| Crystal | Symmetry | Case | Functional | Remark | Result | experiment |
|---|---|---|---|---|---|---|
| TiCuAl₃ | P3m1, trigonal | - | PBEsol | - | mean atomic volume 16.2 Å^3/atom | - |
| BeCd₂O₃ | Imm2, orthorhombic | -0.8% (001) biaxial strain | HSE06 | - | computed minimum direct band gap 1.947 eV; ΔE vs. the undeformed cell 0.588 meV atom⁻¹; average in-plane normal stress (+ tensile, − compressive) -0.966 GPa | - |
| Zr₂AgZn | P4/mmm, tetragonal | - | rev-vdW-DF2 | - | electronic DOS in a window of about ±0.2 eV centered on the Fermi energy 0.980 states/eV per atom; ⟨vF⟩ 3.422 10⁵ m/s | - |
| NiAlO₃ | R3̄, rhombohedral | - | PBEsol | - | elastic constant C44 38.55 GPa; maximum atom-resolved spin moment 0.788 Bohr magnetons | - |
| CsAuZrF₆ | C2, monoclinic | - | HSE06 | - | computed band gap Eg 3.64 eV | - |
| Zr₃Ta₆BC₂ | C2/m, monoclinic | - | HSE06 | - | electronic DOS in a window of about ±0.4 eV centered on the Fermi energy 0.404 states/eV per atom; Γ-point frequency of the computational cell's topmost phonon branch 756.8 cm^-1 | - |
| Cs₂AgBr | P4/mmm, tetragonal | - | SevenNet-l3i5 (machine-learned potential) | - | bulk modulus B 13 GPa | - |
| AlN | Fm3̄m, cubic | -3.6% (001) biaxial strain | r²SCAN+D3(BJ)-ATM | - | εs 19.8 | unstrained AlN (P63mc): static permittivity 8.8 (at 10 GHz) |
| Ga₂GeSe | I4̄2d, tetragonal | under 4 GPa | MACE-MPA-0+D3(BJ) (machine-learned potential) | - | min. optical phonon freq. at Γ (imag. as negative) 32.13 cm^-1 | - |
| Sr2Ga2Al2TeS7 | Cm | -2.4% uniaxial strain along [100] | r2SCAN | - | ⟨ε⊥⟩ 0.513 % | - |
| ordered AlSb₀.₂₅P₀.₇₅ | Amm2, orthorhombic | - | PBEsol on HSE06 bands with spin–orbit coupling | - | isotropically averaged electron mobility μe at 300 K 624.3 cm²/Vs; isotropically averaged hole mobility (T = 300 K) 329.1 cm²/Vs | - |
| Mo₂Ru₃Ni | P6̄m2, hexagonal | - | HSE06 | - | mean atomic volume 13.9 Å^3/atom | - |
| BaSrPb2Br8 | P-1 | - | r²SCAN+rVV10 | - | ΔEf -1.91 eV atom⁻¹ | - |
| MnAg₂AuS₄ | I4̄2m, tetragonal | - | MACE-MPA-0 (machine-learned potential) | doubtful: it relaxed to a cell whose proportions differ from the given one's by over 8% | shear modulus (VRH average) 10.92 GPa; polycrystalline Young's modulus (Hill) 30.88 GPa; elastic constant C11 67.21 GPa; elastic constant C12 55.46 GPa; elastic constant C13 54.54 GPa; elastic constant C33 70.84 GPa | - |
| IrAl₂ | Immm, orthorhombic | - | MACE-MPA-0 (machine-learned potential) | - | mean atomic volume 14.2 Å^3/atom | - |
| CuAu₂Zn₃ | P4/mmm, tetragonal | - | r2SCAN | - | ΔEf -0.18 eV atom⁻¹ | - |
| OsPdAs | F4̄3m, cubic | - | r2SCAN | - | lattice parameter a 5.760 angstrom; D_calc 12.91 g/cm³; mean nearest-neighbor separation 2.494 angstrom | - |
| CrHfAs₂ | P3̄m1, trigonal | -2% (0001) biaxial strain | SCAN | - | electronic DOS in a window of about ±0.4 eV centered on the Fermi energy 0.380 states/eV per atom; maximum atom-resolved spin moment 3.228 Bohr magnetons | - |
| HfCuGeSi | P4/nmm, tetragonal | - | HSEsol | without LO-TO splitting | maximum zone-center phonon frequency (no LO-TO splitting) 357 cm^-1 | - |
| Mn2FeGe | F-43m | - | MACE-MPA-0 (machine-learned potential) | - | shear modulus (VRH average) 70.44 GPa; polycrystalline Young's modulus (Hill) 180.6 GPa; elastic constant C11 178.6 GPa; elastic constant C12 117.3 GPa; elastic constant C44 121.7 GPa; ν_VRH 0.282 | - |
| MgBeSi₂As₄ | I4̄, tetragonal | - | PBEsol | - | computed band gap Eg 1.05 eV | - |
| CsCdAs | C2/m, monoclinic | - | r2SCAN | - | min. optical phonon freq. at Γ (imag. as negative) 25.94 cm^-1 | - |
| Sc₂In₃YN₆ | C2/m, monoclinic | - | PET-OMAD-S (machine-learned potential) | without LO-TO splitting | maximum zone-center phonon frequency (no LO-TO splitting) 590 cm^-1 | - |
| ordered Mg₀.₂₅Cd₀.₅Hg₀.₂₅Te | P2/m, monoclinic | - | PBEsol | - | electronic DOS in a window of about ±0.2 eV centered on the Fermi energy 0.402 states/eV per atom | - |